Computed values

aqueous reaction C2H10O3Si3 (SMILES C[Si]1(C)O[SiH2]O[SiH2]O1) + H2O → Si(OH)(CH3)2(OSiH2OSiH2OH), in pure water, 1 M undissociated molecules, continuum solvation only
functional: r2SCAN-D4/SMD//B3LYP-D4
remark: checked against only a few measurements
Gibbs free energy of reaction at 25 °C: 8.2 kJ/mol

reaction HF + Hf(OH)3(NH2) → NH3 + HfF(OH)3 in aqueous solution, in pure water, 1 M undissociated molecules, continuum solvation only
functional: LC-ωPBE-D3(BJ)/SMD//B3LYP-D4
remark: checked against only a few measurements; the continuum hydrates HF too weakly
Gibbs free energy of reaction at 25 °C: -136.7 kJ/mol

reaction HF + GeH3(GeH3) → GeH2F(GeH3) + H2 in aqueous solution, in pure water, 1 M undissociated molecules, continuum solvation only
functional: r2SCAN-D4/SMD//B3LYP-D4
remark: checked against only a few measurements; the continuum hydrates HF too weakly
Gibbs free energy of reaction at 25 °C: -34.0 kJ/mol

reaction H2O2 + GeHF2(GeH3) → H2O + GeF2(OH)(GeH3) in aqueous solution, in pure water, 1 M undissociated molecules, continuum solvation only
functional: ωB97M-V/C-PCM//B3LYP-D4
remark: checked against only a few measurements
Gibbs free energy of reaction at 25 °C: -380.3 kJ/mol

reaction H2O + Si(OH)2(OSiH3)2 → SiH3(OH) + Si(OH)3(OSiH3) in aqueous solution, in pure water, 1 M undissociated molecules, continuum solvation only
functional: ωB97M-V/SMD//B3LYP-D4
remark: checked against only a few measurements
Gibbs free energy of reaction at 25 °C: 6.2 kJ/mol
change in electronic energy on reaction: 19.2 kJ/mol

reaction H2O + GeF(OH)2(OSiH3) → SiH3(OH) + GeF(OH)3 in aqueous solution, in pure water, 1 M undissociated molecules, continuum solvation only
functional: PBE0-D3(BJ)/SMD//B3LYP-D4
remark: checked against only a few measurements
Gibbs free energy of reaction at 25 °C: -3.7 kJ/mol

the aqueous reaction H2O2 + Ge(OH)3(NHGe(OH)3) → Ge(OH)3(OOH) + Ge(OH)3(NH2), undissociated molecules at 1 mol/L in pure water, no explicit solvent
functional: DLPNO-CCSD(T)/CBS//B3LYP-D4 plus ωB97M-V/SMD solvation
remark: checked against only a few measurements
Gibbs free energy of reaction at 25 °C: -1.1 kJ/mol

the aqueous reaction HF + [BF(OH)3]⁻ → H2O + [BF2(OH)2]⁻, undissociated molecules at 1 mol/L in pure water, no explicit solvent
functional: ωB97M-V/SMD//B3LYP-D4
remark: ωB97M-V favors borates' fluorination far too much, to judge by measurements; the continuum hydrates HF too weakly
Gibbs free energy of reaction at 25 °C: -54.4 kJ/mol
change in electronic energy on reaction: -61.6 kJ/mol

aqueous reaction HF + H4F2O3Si3 (SMILES F[Si]1(F)O[SiH2]O[SiH2]O1) → SiF3(OSiH2OSiH2OH), in pure water, 1 M undissociated molecules, continuum solvation only
functional: PBE0-D3(BJ)/SMD//B3LYP-D4
remark: checked against only a few measurements; the continuum hydrates HF too weakly
Gibbs free energy of reaction at 25 °C: -9.9 kJ/mol

reaction NH2OH + SiF2(OH)(OSiH3) → SiF2(OH)(ONH2) + SiH3(OH) in aqueous solution, in pure water, 1 M undissociated molecules, continuum solvation only
functional: LC-ωPBE-D3(BJ)/SMD//B3LYP-D4
remark: checked against only a few measurements
Gibbs free energy of reaction at 25 °C: 24.6 kJ/mol

conversion of [Si(OH)3(BH3)]⁻ and H2O to [BH4]⁻ and Si(OH)4 in water, in pure water, 1 M undissociated molecules, continuum solvation only
functional: ωB97M-V/SMD//B3LYP-D4
remark: checked against only a few measurements
Gibbs free energy of reaction at 25 °C: -109.1 kJ/mol
change in electronic energy on reaction: -95.2 kJ/mol

reaction HF + Ge(OH)(GeH3)2(SiH3) → GeH4 + GeF(OH)(GeH3)(SiH3) in aqueous solution, in pure water, 1 M undissociated molecules, continuum solvation only
functional: LC-ωPBE-D3(BJ)/SMD//B3LYP-D4
remark: checked against only a few measurements; the continuum hydrates HF too weakly
Gibbs free energy of reaction at 25 °C: -37.6 kJ/mol